Simulation summary

perfect face-centred cubic Cu (0 K tensile loading normal to (111̄), laterally clamped and unsheared, slip excluded by the minimal cell, tension-positive convention) was studied in DFT-PBEsol, where its normal stress (at 30% strain) equals 24.2 GPa and its normal stress (at 33% strain) equals 22.8 GPa. An F atom (in F5W; bonded to W; F-W 1.85 Å; one of 4 alike) of the adsorbed product of the step O-H* + WF6 → O-WF5* + HF on (OH + H)/GaAs(110) (one Ga-OH bond per top Ga, one As-H bond per top As) (areal coverage of 0.74 per square nanometer) was studied in r²SCAN on r²SCAN+rVV10 geometries (remark: the surface is metastable, as it has a lower form; the product may have lower forms; less sure, as electrons probably drifted into a level that the hole pulls down), where its Bader charge of F (with the core hole, counting its charge) equals 0.05 e and its adsorbate's gain of Bader electrons with the core hole (which overstates the charge transfer) equals 0.29.